{"compound": "monoclinic BaCa2LaTe4", "space_group": "No. 10", "method": "r2SCAN+rVV10", "states at the Fermi level per eV per atom of its element (Ba 5d)": 0.40, "states at the Fermi level per eV per atom of its element (Ca 3d)": 0.24, "states at the Fermi level per eV per atom of its element (La 5d)": 1.18, "states at the Fermi level per eV per atom of its element (La 4f)": 0.16, "states at the Fermi level per eV per atom of its element (Te 5s)": 0.002, "states at the Fermi level per eV per atom of its element (Te 5p)": 0.041}
{"compound": "monoclinic Sc2Zr4In3C3", "space_group": "No. 15", "method": "r²SCAN", "states at the Fermi level per eV per atom of its element (Sc 3d)": 0.62, "states at the Fermi level per eV per atom of its element (Zr 4d)": 0.69, "states at the Fermi level per eV per atom of its element (In 5s)": 0.041, "states at the Fermi level per eV per atom of its element (In 5p)": 0.30, "states at the Fermi level per eV per atom of its element (C 2p)": 0.082}
{"compound": "orthorhombic NaReO2F2", "space_group": "No. 63", "method": "r²SCAN", "states at the Fermi level per eV per atom of its element (Re 5d)": 0.79, "states at the Fermi level per eV per atom of its element (O 2p)": 0.17, "states at the Fermi level per eV per atom of its element (F 2p)": 0.033}
{"compound": "tetragonal HfZrMoPt", "space_group": "No. 99", "method": "r²SCAN", "states at the Fermi level per eV per atom of its element (Hf 5d)": 0.45, "states at the Fermi level per eV per atom of its element (Zr 4d)": 0.46, "states at the Fermi level per eV per atom of its element (Mo 4d)": 1.11, "states at the Fermi level per eV per atom of its element (Pt 5d)": 0.16}
{"compound": "B20 PtAl", "space_group": "P213", "method": "r²SCAN", "states at the Fermi level per eV per atom of its element (Pt 5d)": 0.10, "states at the Fermi level per eV per atom of its element (Al 3p)": 0.13}
{"compound": "A15 elemental iron", "method": "r²SCAN", "states at the Fermi level per eV per atom of its element (Fe 3d)": 0.73}
{"compound": "rhombohedral Y4Ag2InAl", "space_group": "No. 166", "method": "r²SCAN", "states at the Fermi level per eV per atom of its element (Y 4d)": 0.97, "states at the Fermi level per eV per atom of its element (Ag 4d)": 0.072, "states at the Fermi level per eV per atom of its element (In 5s)": 0.005, "states at the Fermi level per eV per atom of its element (In 5p)": 0.15, "states at the Fermi level per eV per atom of its element (Al 3p)": 0.13}
{"compound": "orthorhombic Mn3CP", "space_group": "No. 63", "method": "r²SCAN", "states at the Fermi level per eV per atom of its element (Mn 3d)": 0.59, "states at the Fermi level per eV per atom of its element (C 2p)": 0.066, "states at the Fermi level per eV per atom of its element (P 3p)": 0.10}